GGA-PBEsol run on Nb2Ca2O7 [No. 12] (remark: doubtful) finished: CBM effective mass = 2.36 m₀
GGA-PBEsol run on Ni3Co3MoTa [No. 38] finished: lowest zone-centre optic mode frequency (negative when imaginary) = 113.7 cm⁻¹
MACE-MPA-0 (machine-learned potential) run on SnScO [No. 129] finished: G_H = 29.08 GPa, VRH Young's modulus = 75.01 GPa, second-order elastic constant C11 = 111.9 GPa, second-order elastic constant C12 = 36.76 GPa, second-order elastic constant C13 = 34.89 GPa, second-order elastic constant C33 = 99.17 GPa
HSE run on double perovskite NbLa2LiO6 finished: calculated lowest direct bandgap = 5.246 eV
r²SCAN run on Al2CuIr4Mn [No. 123] (remark: doubtful) finished: total magnetic moment per atom = 0.00 μB per atom
r²SCAN run on SnZrHfO6 [No. 107] finished: directional harmonic mean hole mass ⟨1/m_h*⟩⁻¹ = 0.889 m₀
PET-OMAD-S (machine-learned potential) run on NiMo2 [No. 140], (001) in-plane biaxial strain of +0.8% finished: cell volume per atom = 13.9 Å³ per atom
HSE run on SnCu2Pd2 [No. 12], (001) in-plane biaxial strain of +3% finished: mean density of states in a window of roughly ±0.2 eV centred on E_F = 0.295 states/eV per atom